DFT results

interstitial H at the coincidence interface of Al3Sc(111) with Si-terminated 3C-SiC(111), minimum-energy site, areal solute density 1/1.16 nm⁻², commensurate 4:13 surface cells, θ = 13.9°, ε(SiC) = 4.1%, 4.1% by r2SCAN (remark: an idealized interface, with no sites tried inside the SiC) => d_min(H-Si) at the H solute 1.47 Å, d_min(H-Sc) at the H solute 1.80 Å, Bader charge of the H solute -0.80 e, hydrogen solute atomic volume from Voronoi analysis 12.4 Å^3